A-type lanthanum sesquioxide, Al atom occupying a La lattice site complexed with an Al atom occupying a La lattice site, charge 0, atom: O with 5 La at 2.44 to 2.86 Å, 3.6 Å from the defect; r2SCAN; O Bader charge q (ground state) -1.41 e; Bader charge difference Δq of O (defective minus pristine crystal) 0.03 e
Zn-containing (21-31) twin boundary (TB) in HCP Ru, on Ru sites, solute coverage 3.21 atoms/nm²; r2SCAN + Landauer transport (remark: this method missed its lab check on pure metals' clean boundaries; may not be converged); Δγ_GB (specific resistance change from the clean GB) 0.117 fΩ m²; specific resistance 0.885 fΩ m²; electron reflection coefficient R (mean) 57.3 %; conductance per area from the Landauer formula 0.6472 ×10¹⁵ S/m²
hydroxylated α-cristobalite SiO2(101) (single silanols, 4.9 OH/nm²), C atom (in C8H23OSb2Si2; bonded to 3 H and C) of the adsorbed product of the step O-Sb(OEt)2* + Sb(SiMe3)3 → O-Sb(OEt)(Sb(SiMe3)2)* + SiMe3(OEt) (earlier: Sb(OEt)3 binds at O-H and loses OEt as EtOH), adsorbed at a surface density of 0.61 × 10¹⁴ per cm²; r2SCAN on r2SCAN+rVV10 geometries (remark: the product may have lower forms; less sure, as electrons probably drifted into a level that the hole pulls down); Bader atomic charge q(C) in the core-hole final state, hole charge counted -1.10 e; Bader electrons gained by the adsorbate upon core-hole creation (overestimates the charge transfer) 0.05
bare Mo(110), gain peak (mostly the symmetric C-H stretch of CH3 bonded to C) in the infrared difference spectrum (after less before, reacting groups only, field normal to the surface, 20 cm-1 line width) of the step EtSH → SEt* + H* (EtSH dissociates at a bond to H), 1.1 nm² cell; r2SCAN+rVV10 (remark: such values missed their lab check in r2SCAN+rVV10; the product may have lower forms); ω_harm 3013 1/cm
(0001) surface of β-Si3N4 bearing 6.0 NH2 and 6.0 NH per nm², with 4.0 NH2 per nm² replaced by F, one impact of a neutral 50 eV Ar atom, along the surface normal, aiming point 0.1 Å from the uppermost Si atom, trajectory missing H 0.8 Å above the top by 0.54 Å and N at the top by 0.95 Å, 0 K slab, depth d > 0 below the host's highest atom, d < 0 above it; r2SCAN molecular dynamics (remark: one trajectory, not a mean); nearest-neighbor distance of the projectile at t = 29.5 fs 1.62 angstrom; nearest-neighbor distance of the projectile at t = 31.7 fs 1.59 angstrom; nearest-neighbor distance of the projectile at t = 57.2 fs 2.04 angstrom; nearest-neighbor distance of the projectile at t = 74.9 fs 2.63 angstrom; nearest-neighbor distance of the projectile at t = 92.5 fs 3.07 angstrom; nearest-neighbor distance of the projectile at t = 126 fs 3.62 angstrom
reaction Co(iPr-amd)2* → Co(CH3CH(CH3)NC(CH3)NC(CH3)CH3)(iPr-amd)* + H* on Co/Si-terminated CoSi(100) precovered with 1.9 N(CH3)2 per nm², 1.56 nm² cell, iPr-amd: N,N'-diisopropylacetamidinate; rev-vdW-DF2 (remark: this method missed its lab check on clean surfaces' barriers; close to its periodic image, so may depend on the cell's size; the barrier may be far too high, as the path may not begin at the reactant's lowest pose); forward activation barrier from the adsorbed reactant 1.94 eV
aqueous cleavage of the Si-O bond of Si(OH)3-OSO2OH (a cluster model of SiO2 in sulfuric acid) by water (helped by NH3), 1 M etchant, 3 more waters treated explicitly, associative channel; ωB97M-V/C-PCM//B3LYP-D4 (remark: this method missed its lab check); complexation free energy at 25 °C (reactant complex minus separated reactants) -89.7 kJ mol⁻¹; G_rel of the 1st TS (forming Si–O bond, 25 °C, zero at separated reactants) -57.9 kJ mol⁻¹; ΔG of the adduct intermediate with respect to the separate reactants at 25 °C -67.0 kJ mol⁻¹; free energy of the second transition state (Si–O bond breaking) relative to the isolated reactants at 25 °C -43.4 kJ mol⁻¹; G_rel of the product complex (25 °C, reference: infinitely separated reactants) -91.7 kJ mol⁻¹
O interstitial in amorphous In-Ga-Zn-O (In:Ga:Zn = 3:1:2); HISS (remark: a learned potential made the glass; not checked against measurements; it may sooner change its charge at most sites; a lower hop is often missed); standard deviation over sites of the lowest single-hop barrier (charge 0, the O-O bond passes to another pair of O) 0.27 eV
NbCl5* → NbCl4* + Cl* on NbSi2(10-12), Si-terminated, 6.5 CH3 nm⁻² precoverage, supercell area of 1.53 nm²; harmonic transition-state theory on optB88-vdW//rev-vdW-DF2 (remark: the same calculation in rev-vdW-DF2 missed its lab check on clean surfaces' barriers; the surface itself rearranges; includes a transfer of charge that depends on the cell, and is probably overstated; the layer rearranges into a higher form than its reference, and a lower one may exist; may include a further rebuilding of the surface; getting through the layer probably has a higher barrier; may be too fast, as any rise to the separated fragments isn't counted); log10 of the forward rate constant in s⁻¹ at 200 °C -3.7; log10 of the forward rate constant in s⁻¹ at 300 °C -1.3; log10 of the forward rate constant in s⁻¹ at 400 °C 0.3
C diffusion along the Σ7 (321)[-111] symmetric tilt grain boundary in fcc Ir; RPBE (remark: the same calculation in r2SCAN missed its lab check); ΔE_sub of C relative to the most stable C state there 0.80 eV; energy of the C interstitial relative to the lowest-energy C configuration there 0.00 eV
bare Rh(111) surface, ordered monolayer of the amine C4H11N (R-NH2 → RNH2*, R = butyl); optB88-vdW on rev-vdW-DF2 geometries (remark: not checked against measurements; a small difference, which magnifies errors); grafting energy per additional molecule between grafting densities of 4.02 and 4.60 nm⁻² (negative = favourable) -0.8 eV; grafting energy per additional molecule between grafting densities of 4.60 and 5.36 nm⁻² (negative = favourable) -1.1 eV
monoclinic HfO2 (P21/c), C on O's site next to Sr on Hf's site, charge -2, on the O site with 3 Hf at 2.04 to 2.14 Å, atom: C with 1 O at 1.61 Å, 3 Hf at 2.08 to 2.39 Å and 1 Sr at 2.63 Å, part of the defect; r2SCAN; C Bader charge q (ground state) -1.04 e
aluminium nitride (AlN), Al vacancy complexed with a S atom occupying a N lattice site, charge +1, spin 3/2, about Cs symmetry, nucleus: Al with 4 N at 1.88 to 1.89 Å, 1.88 Å from the atom with the most spin, mean of 2 alike, the lower in isotropic coupling's size of 2 such; r2SCAN on HSE06 geometries (remark: the ground state is unsure; the isotropic part lacks core polarization); isotropic component of the aluminum-27 hyperfine interaction -9.59 MHz; ²⁷Al dipolar hyperfine coupling b (A_∥ = a_iso + 2b) 0.23 MHz
aqueous conversion of [Y(SO4)2(H2O)7]⁻ (capped square antiprismatic, singlet, ligand bound by 2 sulfuryl O) to [Y(SO4)2(H2O)6]⁻ (dodecahedral, singlet, ligand bound by 2 sulfuryl O), balanced by liquid water; ligand, in any protonation state: sulfate; PBE0-D3(BJ)/SMD//B3LYP-D4 with no outer waters (remark: not checked against measurements); standard Gibbs energy change at 25 °C -4.4 kJ mol⁻¹
amorphous Ga-Zn mixed oxide with a molar Ga-to-Zn ratio of 5:1, Zn atom (bonded to 4 O; 3.93 Å from the defect) at an O vacancy (charge 0; the missing O was bonded to 3 Ga; nearest metals Ga at 1.5 Å, Ga at 1.6 Å, Ga at 2.1 Å, Ga at 3.6 Å and Ga at 3.7 Å); r2SCAN (remark: such values missed their lab check; a learned potential made the glass); ⁶⁷Zn NQCC (C_Q) 43.4 MHz; EFG asymmetry parameter η 0.71
InGaZnO4 (R3m) with Te on 11.1% of the Ga sites (1.4×10²¹ cm⁻³), crystal with Ga and Zn in separate layers, periodic array of neutral dopants, at the undoped r2SCAN lattice, site symmetry m, no spin-orbit coupling; TASK on r2SCAN geometries (remark: not checked against measurements; another form is close in energy, and other methods may prefer it); mean energy of the majority-spin Te p level in the conduction band (above the valence band edge) 5.06 eV; bottom of the majority-spin Te p level in the conduction band (above the valence band edge) 4.88 eV; top of the majority-spin Te p level in the conduction band (above the valence band edge) 5.36 eV; filling of the majority-spin Te p level in the conduction band 0.0 %; share on Te of the majority-spin Te p level in the conduction band 37 %
SiH2Cl2 adsorbed on bare IrO2(110), coverage 0.83 per nm², intact; rev-vdW-DF2 (remark: the thin slab distorts; at best metastable, as a reacted form is lower in r2SCAN+rVV10); shortest Cl-Ir bond length between adsorbate and surface 2.44 angstrom
otherwise H-saturated Ge(001)(2×1), reaction CH2CH(CH3)2* → H* + CH2C(CH3)2(g) (β-hydride elimination; the group's β H atom goes to the Ge atom that bore the alkyl) at the two atoms of one dimer (Ge-CH2CH(CH3)2 and Ge-H), 2.56 nm² supercell; transition-state theory on HSE06-D3(BJ)//r2SCAN+rVV10 with a ωB97M-V cluster correction (remark: not checked against measurements); log10 of the rate constant in s⁻¹ at 300 °C -13.9; log10 of the rate constant in s⁻¹ at 400 °C -9.8; log10 of the rate constant in s⁻¹ at 500 °C -6.7
gaseous MoO2Cl(thf), name: chlorodioxo(tetrahydrofuran)molybdenum; ωB97M-V//ωB97X-D3(BJ) (remark: not checked against measurements); first adiabatic ionization energy 7.10 eV
monoclinic zirconium(IV) oxide (P2_1/c), Nb atom occupying a Zr lattice site complexed with a Ca atom occupying a Zr lattice site, charge -1, atom: Ca with 7 O at 2.20 to 2.38 Å, part of the defect; HSE06 ΔSCF on r2SCAN geometries (remark: such values missed their lab check, which had only other elements); Ca 2p XPS chemical shift vs. Ca on the Zr site (q = -2) 0.30 eV
monoclinic gallium sesquioxide, S atom occupying an O lattice site complexed with a C atom occupying an O lattice site, charge +1, spin 1/2, on the O site with 3 Ga at a mean 1.91 Å and the O site with 3 Ga at a mean 1.91 Å, about C1 symmetry, nucleus: Ga with 5 O at 1.92 to 2.03 Å, 4.29 Å from the atom with the most spin; PBEsol on HSE06 geometries (remark: this charge is never the stable one); C_Q(⁶⁹Ga) 24.0 MHz; integrated spin magnetization in the atom's Voronoi volume 0.016 electrons
aqueous ScCl2(H2O)-OSc(OH)2(H2O) + HF2⁻ reaction (Sc–O cleavage, Sc2O3 cluster model), 1 M etchant, 3 more waters treated explicitly, bond from the metal to the incoming group forms first; LC-ωPBE-D3(BJ)/SMD//B3LYP-D4 (remark: this method missed its lab check; the change with temperature is unreliable; the metal has fewer neighbors than in many solids, so may react far more easily than its film; the metal may hold too few waters; ωB97M-V's barriers on metals are below measured ones; forms with a further bridge, which can be much lower, were left out); lg(k/s⁻¹) per bond from Eyring theory at 80 °C and c(etchant) = 1 mol/L 5.3
polar orthorhombic (Pca21) Hf0.5Zr0.5O2 with Sc on 12.5% of the cation sites and W on 6.25% of the cation sites, stress-free, one quasi-random Hf13Zr13Sc4W2O64 cell, uniform polarization reversal with the polar and spacer layers swapping roles; PBEsol (remark: the same calculation in r2SCAN+rVV10 missed its lab check; another path to the same state is lower; real films switch at far lower fields); intrinsic E_c from the steepest slope of the path (forward) 10.5 MV/cm; intrinsic coercive field for backward switching, from the steepest slope of the energy path 12.2 MV/cm
a-Al2O3 with OH coverage of 7.2 nm⁻², surface O atom (bonded to 3 Al, and to Hf of the adsorbate; 1.9 Å below the adsorbate-free surface's top heavy atom) beside intact adsorbed Hf(OiPr)4, adsorbed at a surface density of 0.45 × 10¹⁴ per cm²; r2SCAN+rVV10 (remark: one small patch, and a learned potential made the glass; the surface is metastable, as it has a lower form); min. O-Al bond distance 1.78 angstrom; longest O–Al bond length 1.85 angstrom; bond length between surface O and adsorbate Hf 2.81 angstrom